DFT results

Crystal; Symmetry; System; Functional; Remark; Result
wurtzite GaN; P63mc; Mn on Ga's site next to interstitial F, charge +2, spin 1/2, about Cs symmetry, nucleus: Ga with 4 N at 1.93 to 1.99 Å, 3.19 Å from the atom with the most spin, mean of 2 alike; DD-PBE0 on HSE06 geometries; "may be spin-contaminated; the sign means little, as η is near 1"; nuclear quadrupole coupling constant (NQCC) of gallium-69 12.9 MHz
beta-Ga2O3; C2/m; Ca on Ga's site next to Cl on O's site, charge +2, spin 1, on the Ga site with 4 O at a mean 1.84 Å and the O site with 3 Ga at a mean 1.91 Å, about C1 symmetry, nucleus: Ga with 6 O at 1.88 to 2.07 Å, 3.89 Å from the atom with the most spin; PBEsol on HSE06 geometries; -; "nuclear quadrupole coupling constant (NQCC) of gallium-69 -26.5 MHz; integrated spin magnetization in the atom's Voronoi volume -0.007 electrons"